Calculated properties

r2SCAN run on Sr2CaPd (Cmcm) finished: width of the hyperbolic frequency range = 0.00 eV, mean imaginary dielectric constant ε₂ due to interband transitions at wavelengths of 800 to 2500 nm = 35
r2SCAN run on Sc3Ag2Zn7 (R-3m) finished: width of the hyperbolic frequency range = 0.00 eV, mean imaginary dielectric constant ε₂ due to interband transitions at wavelengths of 800 to 2500 nm = 35
r²SCAN+rVV10 run on La6SbS5 (C2/m) finished: width of the hyperbolic frequency range = 0.00 eV, mean imaginary dielectric constant ε₂ due to interband transitions at wavelengths of 800 to 2500 nm = 11
r2SCAN run on V5Co (Cmmm) finished: width of the hyperbolic frequency range = 0.00 eV, mean imaginary dielectric constant ε₂ due to interband transitions at wavelengths of 800 to 2500 nm = 53
r²SCAN+rVV10 run on Y5TeSe5 (C2/m) finished: width of the hyperbolic frequency range = 0.00 eV, mean imaginary dielectric constant ε₂ due to interband transitions at wavelengths of 800 to 2500 nm = 8.4
r2SCAN run on Ca2C2I (P-1) finished: width of the hyperbolic frequency range = 0.59 eV, mean imaginary dielectric constant ε₂ due to interband transitions at wavelengths of 800 to 2500 nm = 5.4
r2SCAN run on BaAg4Zn4 (I4/m) finished: width of the hyperbolic frequency range = 0.00 eV, mean imaginary dielectric constant ε₂ due to interband transitions at wavelengths of 800 to 2500 nm = 48
r²SCAN+rVV10 run on Ba2GeBi5 (I4mm) finished: width of the hyperbolic frequency range = 0.00 eV, mean imaginary dielectric constant ε₂ due to interband transitions at wavelengths of 800 to 2500 nm = 32
r2SCAN run on LaCu2GaSi (P4/nmm) finished: width of the hyperbolic frequency range = 0.00 eV, mean imaginary dielectric constant ε₂ due to interband transitions at wavelengths of 800 to 2500 nm = 25
r2SCAN run on ordered In0.8Ga0.2 (P4/nbm) finished: width of the hyperbolic frequency range = 0.00 eV, mean imaginary dielectric constant ε₂ due to interband transitions at wavelengths of 800 to 2500 nm = 82
r²SCAN+rVV10 run on In2GaSe4 (I-42m) finished: width of the hyperbolic frequency range = 0.14 eV, mean imaginary dielectric constant ε₂ due to interband transitions at wavelengths of 800 to 2500 nm = 0.98
r2SCAN run on Ba2Au3Ga4Ge (P-4m2) finished: width of the hyperbolic frequency range = 0.00 eV, mean imaginary dielectric constant ε₂ due to interband transitions at wavelengths of 800 to 2500 nm = 46
r2SCAN run on Sr2GaAl2 (C2/m) finished: width of the hyperbolic frequency range = 0.00 eV, mean imaginary dielectric constant ε₂ due to interband transitions at wavelengths of 800 to 2500 nm = 23
r2SCAN run on Sc2AgIn5 (Pbam) finished: width of the hyperbolic frequency range = 0.00 eV, mean imaginary dielectric constant ε₂ due to interband transitions at wavelengths of 800 to 2500 nm = 39
r2SCAN run on SrMg9In3 (C2/m) finished: width of the hyperbolic frequency range = 0.00 eV, mean imaginary dielectric constant ε₂ due to interband transitions at wavelengths of 800 to 2500 nm = 65
r2SCAN run on RhZnGe (P4/nmm) finished: width of the hyperbolic frequency range = 0.00 eV, mean imaginary dielectric constant ε₂ due to interband transitions at wavelengths of 800 to 2500 nm = 24
r²SCAN+U run on Sr2FeHfO6 (P4/mmm) finished: width of the hyperbolic frequency range = 0.00 eV, mean imaginary dielectric constant ε₂ due to interband transitions at wavelengths of 800 to 2500 nm = 2.0
r2SCAN run on YPd2Al2 (I4/mmm) finished: width of the hyperbolic frequency range = 0.00 eV, mean imaginary dielectric constant ε₂ due to interband transitions at wavelengths of 800 to 2500 nm = 38
r2SCAN run on Pd7Bi2SbAs2 (I4/mmm) finished: width of the hyperbolic frequency range = 0.16 eV, mean imaginary dielectric constant ε₂ due to interband transitions at wavelengths of 800 to 2500 nm = 44
r2SCAN run on Ca2InSn5 (Pbam) finished: width of the hyperbolic frequency range = 0.00 eV, mean imaginary dielectric constant ε₂ due to interband transitions at wavelengths of 800 to 2500 nm = 71
r2SCAN run on Ta8NbMo2 (C2/m) finished: width of the hyperbolic frequency range = 0.00 eV, mean imaginary dielectric constant ε₂ due to interband transitions at wavelengths of 800 to 2500 nm = 39
r2SCAN run on Mg5Al2 (Ibam) finished: width of the hyperbolic frequency range = 0.00 eV, mean imaginary dielectric constant ε₂ due to interband transitions at wavelengths of 800 to 2500 nm = 54
r2SCAN run on SrMg5In6 (Cmmm) finished: width of the hyperbolic frequency range = 0.00 eV, mean imaginary dielectric constant ε₂ due to interband transitions at wavelengths of 800 to 2500 nm = 57
r2SCAN run on La4Pt3Au (Pmm2) finished: width of the hyperbolic frequency range = 0.00 eV, mean imaginary dielectric constant ε₂ due to interband transitions at wavelengths of 800 to 2500 nm = 20